DFT results

Within r2SCAN meta-GGA, trigonal La$_{2}$Ir in P$\bar{3}$m1 is found to have a crystallographic density D$_{x}$ of 7.32 g/cm^3, a decomposition energy (negative if stable) of 20 meV/atom, a cohesive energy per atom of 5.66 eV per atom and an electronic density of states at the Fermi level N(E$_{F}$) of 0.70 per eV per atom.
Within r2SCAN meta-GGA, orthorhombic IrAlSi in Pbca is found to have a crystallographic density D$_{x}$ of 9.18 g/cm^3 and a cohesive energy per atom of 5.94 eV per atom.
Within r2SCAN meta-GGA, tetragonal Ba$_{4}$Zn$_{2}$O in P4/nmm is found to have a crystallographic density D$_{x}$ of 5.01 g/cm^3, a decomposition energy (negative if stable) of 49 meV/atom, a cohesive energy per atom of 2.85 eV per atom and an electronic density of states at the Fermi level N(E$_{F}$) of 0.59 per eV per atom.
CuSb in Pmma was studied in r2SCAN meta-GGA, where its crystallographic density D$_{x}$ equals 7.27 g/cm^3, its decomposition energy (negative if stable) equals 76 meV/atom, its cohesive energy per atom equals 3.14 eV per atom and its electronic density of states at the Fermi level N(E$_{F}$) equals 0.27 per eV per atom.
Within r2SCAN meta-GGA, Ti5TaAlSnO in Pmn21 is found to have a crystallographic density D$_{x}$ of 6.83 g/cm^3, a cohesive energy per atom of 5.42 eV per atom and an electronic density of states at the Fermi level N(E$_{F}$) of 0.81 per eV per atom.
Within vdW-DF-cx, monoclinic SiSe in C2/m is found to have a crystallographic density D$_{x}$ of 3.54 g/cm^3 and a decomposition energy (negative if stable) of 57 meV/atom.
Hf5Ge3Si in P63/mcm was studied in r2SCAN meta-GGA, where its crystallographic density D$_{x}$ equals 11.58 g/cm^3, its cohesive energy per atom equals 6.09 eV per atom and its electronic density of states at the Fermi level N(E$_{F}$) equals 0.375 per eV per atom.
Within r2SCAN meta-GGA, tetragonal BeGeAs$_{2}$ in P4$_{1}$2$_{1}$2 is found to have a crystallographic density D$_{x}$ of 4.61 g/cm^3, a decomposition energy (negative if stable) of 97 meV/atom and a cohesive energy per atom of 3.50 eV per atom.